{"compound": "a-Si3N4 surface bearing 4.3 NH2 groups and 4.3 NH groups per nm²", "system": "ethanethiol adsorbed, 1.16 nm² supercell, gas pressure 10 Pa", "method": "transition-state theory on ωB97M-V//r2SCAN+rVV10", "remark": "not checked against measurements; one patch of a glass that a learned potential made; the slab has a lower form", "log10 of the fractional coverage of physisorbed or chemisorbed intact molecules in equilibrium with the gas at 250 °C, not counting reactions": -6.8}